{"formula": "spinel CdIn2O4", "sg": "Fd-3m", "case": "neutral H interstitial, 28-atom cell, from the pure elements", "xc": "r2SCAN", "remark": "doubtful: it includes the strain energy of another functional's geometry", "formation energy [eV]": 0.67}